Simulation summary

Within DFT-r2SCAN, NaBaAsF₆ (space group P312, No. 149) is found to have an electric field gradient (EFG) Vzz at sodium nuclei of 0.47 ×10²¹ V/m², an asymmetry parameter of the electric field gradient at Na of 0.00, a magnitude of CQ(Na) of 1.19 MHz, a highest Na NQR frequency of 0.594 MHz, an electric field gradient (EFG) Vzz at barium nuclei of -3.87 ×10²¹ V/m² and an asymmetry parameter of the electric field gradient at Ba of 0.00.
Within r2SCAN+rVV10, Ti₃TaSe₈ (titanium tantalum selenide) (space group R3̄m, No. 166) is found to have an electric field gradient (EFG) Vzz at titanium nuclei of -2.79 ×10²¹ V/m², an asymmetry parameter of the electric field gradient at Ti of 0.35, a magnitude of CQ(Ti) of 16.7 MHz, a highest Ti NQR frequency of 3.53 MHz, an electric field gradient (EFG) Vzz at tantalum nuclei of -13.5 ×10²¹ V/m² and an asymmetry parameter of the electric field gradient at Ta of 0.00.
La₂Ni₂Ga intermetallic (space group P4/mbm, No. 127) was studied in DFT-r2SCAN, where its electric field gradient (EFG) Vzz at lanthanum nuclei equals 5.54 ×10²¹ V/m², its asymmetry parameter of the electric field gradient at La equals 0.79, its magnitude of CQ(La) equals 27.6 MHz, its highest La NQR frequency equals 5.52 MHz, its electric field gradient (EFG) Vzz at nickel nuclei equals 6.05 ×10²¹ V/m² and its asymmetry parameter of the electric field gradient at Ni equals 0.17.
MgPd₁₄Sb (magnesium palladium antimonide) (space group P4/mmm, No. 123) was studied in DFT-r2SCAN, where its electric field gradient (EFG) Vzz at magnesium nuclei equals -0.32 ×10²¹ V/m², its asymmetry parameter of the electric field gradient at Mg equals 0.00, its magnitude of CQ(Mg) equals 1.52 MHz, its highest Mg NQR frequency equals 0.456 MHz, its electric field gradient (EFG) Vzz at antimony nuclei equals -3.27 ×10²¹ V/m² and its asymmetry parameter of the electric field gradient at Sb equals 0.00.
Within DFT-r2SCAN, BaNi₂SbAs (space group P4/nmm, No. 129) is found to have an electric field gradient (EFG) Vzz at barium nuclei of -1.17 ×10²¹ V/m², an asymmetry parameter of the electric field gradient at Ba of 0.00, a magnitude of CQ(Ba) of 6.65 MHz, a highest Ba NQR frequency of 3.33 MHz, an electric field gradient (EFG) Vzz at antimony nuclei of 7.87 ×10²¹ V/m² and an asymmetry parameter of the electric field gradient at Sb of 0.00.
Within DFT-r2SCAN, YPdAgSi₂ (yttrium palladium silver silicide) (space group I4̄m2, No. 119) is found to have an electric field gradient (EFG) Vzz at silicon nuclei of -0.15 ×10²¹ V/m² and an asymmetry parameter of the electric field gradient at Si of 0.69.
PuFe₂Si₂ (plutonium iron silicide) (space group C2/m, No. 12) was studied in DFT-r2SCAN, where its electric field gradient (EFG) Vzz at iron nuclei equals -1.37 ×10²¹ V/m², its asymmetry parameter of the electric field gradient at Fe equals 0.47, its electric field gradient (EFG) Vzz at silicon nuclei equals 2.27 ×10²¹ V/m² and its asymmetry parameter of the electric field gradient at Si equals 0.24.
Mg₂Ag₂Ga intermetallic (space group Cmc2₁, No. 36) was studied in DFT-r2SCAN, where its electric field gradient (EFG) Vzz at gallium nuclei equals 6.39 ×10²¹ V/m², its asymmetry parameter of the electric field gradient at Ga equals 0.13, its magnitude of CQ(Ga) equals 26.4 MHz and its highest Ga NQR frequency equals 13.2 MHz.